DFT results

4H-SiC, doped with 10^19.5 cm⁻³ Al, grown at 2200 °C with anion share 1 and 10^−1 bar of hydrogen, annealed at 1200 °C by VASP (PBEsol) (remark: hydrogen from H2 or its compound with the anion, whichever gives it the lower chemical potential) -> log₁₀ of the free-hole density nh in cm⁻³ 18.75, log₁₀(compensating charge density/cm⁻³) 15.24, supersaturation (μ − μ_sat) -1.04 eV